DFT results

[binary-encounter-Bethe (BEB) theory on Hartree-Fock orbitals with an ωB97M-V threshold] gaseous PtI4, name: platinum tetraiodide (remark: not checked against measurements; its ionization threshold is unsure; Hartree-Fock's electronic state may differ from DFT's): electron-impact ionization rate coefficient (Maxwellian electrons, kT = 2 eV) = 1.3e-15 m³/s, electron-impact ionization rate coefficient (Maxwellian electrons, kT = 3 eV) = 9.1e-15 m³/s, electron-impact ionization rate coefficient (Maxwellian electrons, kT = 5 eV) = 5e-14 m³/s, electron-impact ionization rate coefficient (Maxwellian electrons, kT = 10 eV) = 2.2e-13 m³/s